Compound	Space group	Theory	O vacancy migration barrier [eV]
Ba3MgSb2O9	P63/mmc	r2SCAN (on a learned potential's structures, which DFT didn't relax again where its forces were small, with any size correction from that potential's own relaxations)	2.04